Calculated properties

Zn_5 cluster on the hydroxylated (-111) surface of monoclinic HfO2 with 2.3 nm⁻² terminal OH and 2.3 nm⁻² bridging OH, most favorable lying-down configuration by r2SCAN+rVV10 (remark: the flat form isn't level) → r_min(Zn-Zn) within the cluster 2.41 Å, minimum distance to surface O atoms 1.97 Å, net Bader charge of the cluster 0.43 e, net spin magnetization of the cluster by Hirshfeld partitioning 0.0 μ_B, adhesion energy relative to the free cluster frozen in its supported geometry (positive = bound) 2.47 eV
cluster of 4 Zn atoms on the bare RuAl(110) surface, most favorable lying-down configuration by DFT-PBEsol → r_min(Zn-Zn) within the cluster 2.58 Å, minimum distance to surface Ru atoms 2.44 Å, net Bader charge of the cluster 0.19 e, net spin magnetization of the cluster by Hirshfeld partitioning 0.0 μ_B, adhesion energy relative to the free cluster frozen in its supported geometry (positive = bound) 7.56 eV